Calculated properties

## AuCu in Pmma, $\mathrm{Cd_{Au}}$, 1/16 substitution
SG4 results
average DOS within approximately ±0.4 eV of the Fermi level: 0.299 states/eV per atom

## Sb3As5Te6 in Pm
DFT-HSE06 results
calculated band gap E$_g$: 0.0 eV

## V$_2$GaC in P6$_3$/mmc, (11$\bar{2}$0) surface, t$_{film}$ = 7.3 Å
DFT (LDA) results
average DOS within approximately ±0.2 eV of the Fermi level: 0.708 states/eV per atom

## Cs$_2$CuAuBr$_6$ in I4/mmm
DFT-r2SCAN results
harmonic average of the effective mass of holes over crystal directions: 0.308 mₑ